Simulation summary

According to hybrid DFT (HSE06), an O vacancy with added 2 H near the interface of amorphous SiO2 on amorphous InGaZnO4 (2.2 Å into the amorphous InGaZnO4 from interface 1) (remark: one site in one model; the passivant doesn't stay bonded at the defect; includes a wider rearrangement of the stack; an unsure charge correction; not checked against measurements) has an E$_{bind}$(2 H) referenced to free atoms, positive for binding, at E$_F$ = E$_C$ of a-InGaZnO$_4$ of 6.04 eV.
According to DFT (r2SCAN), an O vacancy with added 2 H near the interface of amorphous HfO2 on amorphous InGa3Zn2O8 (0.1 Å into the amorphous HfO2 from interface 2) (remark: one site in one model; not checked against measurements) has a binding energy against dissociation into 2 free H atoms (positive = bound), with charge 0 conserved of 4.21 eV.
At the HISS level, oxygen vacancy with 2 incorporated hydrogen atoms near the interface of amorphous Al$_2$O$_3$ on amorphous InGaZnO$_4$ (distance from interface 2 into the amorphous InGaZnO$_4$: 1.6 Å) (remark: one site in one model; not checked against measurements) shows an E$_{bind}$(2 H) referenced to free atoms, positive for binding, at E$_F$ = E$_C$ of a-InGaZnO$_4$ of 4.61 eV.
According to DFT (r2SCAN), oxygen vacancy with 2 incorporated hydrogen atoms near the interface of amorphous Al$_2$O$_3$ on amorphous InGaZn$_4$O$_7$ (distance from interface 1 into the amorphous InGaZn$_4$O$_7$: 1.0 Å) (remark: one site in one model; not checked against measurements) has a binding energy against dissociation into 2 free H atoms (positive = bound), with charge +1 conserved of 3.61 eV and a binding energy against dissociation into 2 free H atoms (positive = bound), with charge 0 conserved of 4.45 eV.
According to HISS, a Zn vacancy with added 2 H near the interface of amorphous HfO2 on amorphous InGaZn4O7 (2.2 Å into the amorphous InGaZn4O7 from interface 1) (remark: one site in one model; the defect moves or rebonds away from this site; includes a wider rearrangement of the stack; the passivant doesn't stay bonded at the defect; not checked against measurements) has a binding energy against dissociation into 2 free H atoms (positive = bound), with charge +2 conserved of 9.16 eV, a total energy gain from adding 2 free H atoms, with the Fermi level at the top of the valence band of amorphous InGaZn$_4$O$_7$ of 12.19 eV and a binding energy against dissociation into 2 free H atoms (positive = bound), at E$_F$ = E$_V$ + E$_g$/2 of amorphous InGaZn$_4$O$_7$ of 9.48 eV.